formula, system, method, remark, result
nitrogen vacancy (V_N) in the vicinity of the Si3N4/Si(001) interface, "2.1 Å deep in a-Si3N4, measured from interface 1", TASK, one site in one model; a lower state of another sort isn't counted; the same calculation in HSE06 missed its lab check, thermodynamic charge-state transition energy (+1/0) from the top of the silicon valence band 0.41 eV
an O vacancy near the interface of HfO2/SiO2 on Si(001), "2.8 Å into the amorphous HfO2 from interface 3, the second interface of SiO2 with HfO2, at a site bonded to 4 Hf", HISS, one site in one model; the defect moves or rebonds away from this site; a lower structure may be missing; the same calculation in HSE06 missed its lab check, thermodynamic charge-state transition energy (+2/0) from the top of the silicon valence band 0.92 eV